{"formula": "At2 Ge1", "sg": "R-3m, #166", "xc": "r²SCAN+rVV10", "electron effective mass [m_e]": 0.21}
{"formula": "LaYAg2Sn2", "sg": "P3m1", "xc": "r2SCAN", "real relative permittivity (n² − k²) at 633 nm": 0.83, "imaginary part of the dielectric constant at a wavelength of 633 nm": 24}
{"formula": "La1 Si3 Ta1", "sg": "P6_3/mmc, #194", "xc": "r2SCAN", "average QTAIM atomic volume of La [Å³]": 20.5, "average QTAIM atomic volume of Ta [Å³]": 16.3, "average QTAIM atomic volume of Si [Å³]": 20.1}
{"formula": "Ge1 Ni1 Yb1", "sg": "Pnma, #62", "xc": "r2SCAN", "Yb 5d partial density of states at the Fermi level per eV per Yb atom": 0.44, "Yb 4f partial density of states at the Fermi level per eV per Yb atom": 1.43, "Ni 3d partial density of states at the Fermi level per eV per Ni atom": 0.64, "Ge 4s partial density of states at the Fermi level per eV per Ge atom": 0.029, "Ge 4p partial density of states at the Fermi level per eV per Ge atom": 0.59}
{"formula": "Ca2 Co1 Ir3", "sg": "R-3m, #166", "xc": "r2SCAN", "Ca 3d partial density of states at the Fermi level per eV per Ca atom": 0.12, "Co 3d partial density of states at the Fermi level per eV per Co atom": 1.03, "Ir 5d partial density of states at the Fermi level per eV per Ir atom": 0.95}
{"formula": "Cd2ScTaO6", "sg": "P21/c", "xc": "r2SCAN", "minimum Ta–O interatomic distance [Å]": 1.99, "minimum Sc–O interatomic distance [Å]": 2.09, "minimum Cd–O interatomic distance [Å]": 2.26}
{"formula": "Li3CeTe3", "sg": "R-3", "xc": "r²SCAN+rVV10", "occupied Te 5p band center relative to the valence band maximum [eV]": -2.14}
{"formula": "NH4CsCl2", "sg": "I41/amd", "xc": "r2SCAN", "V/N [Å3/atom]": 19.5}
{"formula": "Cs3 Na1 O8 Os2", "sg": "P-3m1, #164", "xc": "r2SCAN", "Curie–Weiss temperature [K]": -26}
{"formula": "C11H13BrO3", "sg": "C2, #5", "xc": "r²SCAN+rVV10", "V/N [Å3/atom]": 9.7}
{"formula": "Ge1 Ir1 Rh1 Zn1", "sg": "F-43m, #216", "xc": "r2SCAN", "V/N [Å3/atom]": 13.6}
{"formula": "YScCSe", "sg": "P63mc", "xc": "HSE06", "calculated band-gap energy [eV]": 0.35}
{"formula": "Ga2 In2 Sn1", "sg": "P4/mbm, #127", "xc": "r2SCAN", "calculated band-gap energy [eV]": 0.00}
{"formula": "La4Rh7Sb6", "sg": "Im-3m", "xc": "r2SCAN", "B0 [GPa]": 113}
{"formula": "Rb2AuO2", "sg": "I4/mmm", "xc": "r²SCAN+rVV10", "net magnetic moment μ [μ_B/atom]": 0.00}
{"formula": "CuGa4", "sg": "Cmmm", "xc": "r2SCAN", "average QTAIM atomic volume of Cu [Å³]": 13.7, "average QTAIM atomic volume of Ga [Å³]": 17.9}
{"formula": "Na5AgF6", "sg": "C2/m", "xc": "r2SCAN", "average QTAIM atomic volume of Na [Å³]": 7.8, "average QTAIM atomic volume of Ag [Å³]": 19.0, "average QTAIM atomic volume of F [Å³]": 15.7}
{"formula": "C6H10Cu4I4N8S2", "sg": "P-1, #2", "xc": "r²SCAN+rVV10", "valence-band density-of-states effective mass [m_e]": 7.8, "effective density of states at the valence band edge at 300 K [per cm³]": 5.5e+20, "energy separation ΔE to the next valence band [eV]": 0.16}
{"formula": "tavorite LiFe(SO4)F", "sg": "P-1", "xc": "r²SCAN+U", "ratio of bulk modulus to shear modulus": 2.30, "speed of sound (longitudinal) [km s⁻¹]": 5.45, "vt [km s⁻¹]": 2.86, "Debye sound velocity vD [km s⁻¹]": 3.20, "Debye temperature θD [K]": 423, "minimum lattice contribution to the thermal conductivity [W/(m·K)]": 1.2}
{"formula": "CaCuRhF6", "sg": "P42nm", "xc": "r2SCAN", "electron effective mass mn* (density of states) [m_e]": 3.5, "electron effective density of states (Nc) at 300 K [per cm³]": 1.7e+20, "gap to the next-higher conduction band [eV]": 0.00, "hole mass [m_e]": 30, "valence-band density-of-states effective mass [m_e]": 20, "effective density of states at the valence band edge at 300 K [per cm³]": 2.2e+21}
{"formula": "Cl18 Nb6 Y1", "sg": "R-3, #148", "xc": "r²SCAN+rVV10", "electron effective mass in the ab plane [m_e]": 46, "electron mass parallel to the c-axis [m_e]": 16}
{"formula": "Ba3 C3 N3 Rh1", "sg": "P6_3/m, #176", "xc": "r2SCAN", "calculated band-gap energy [eV]": 0.55}
{"formula": "Th2TaVN6", "sg": "P21/c", "xc": "r2SCAN", "average net Bader charge per Th atom [e]": 2.51, "average net Bader charge per Ta atom [e]": 2.58, "average net Bader charge per V atom [e]": 2.08, "average net Bader charge per N atom [e]": -1.61}
{"formula": "Ag3 Ga4 Pd1 Sr2", "sg": "P-4m2, #115", "xc": "r2SCAN", "average net Bader charge per Sr atom [e]": 1.42, "average net Bader charge per Pd atom [e]": -0.79, "average net Bader charge per Ag atom [e]": -0.67, "average net Bader charge per Ga atom [e]": -0.01}